DFT results

compound & symmetry & theory & enthalpy of formation [eV atom⁻¹] \\
\hline
Cu3Ni3C2 & R32 & PET-OMat-S (machine-learned potential) & 0.28 \\